DFT results

Formula  Space group  System  Method  Remark  Result
La2CoNiCu2Si4  P4mm  -1.5% biaxial strain in the (110) plane  r2SCAN  -  energy relative to the unstrained cell 4.580 meV/atom; mean in-plane stress, positive in tension -2.957 GPa
Ba3Mg6Pt3Ag2Au  Fmm2  (010) in-plane biaxial strain of -3%  HSE12s  doubtful: the average over energy may be far from the value at the Fermi level itself, and can even change the other way  density of states within about 0.4 eV of the Fermi level 0.385 states/eV per atom
Fe3Al2Si  P-3m1  -  SevenNet-l3i5 (machine-learned potential)  without LO-TO splitting  highest zone-center phonon frequency 397 cm⁻¹
GeSi3  P-4m2  -  SCAN+rVV10  -  volume 20 Å³ per atom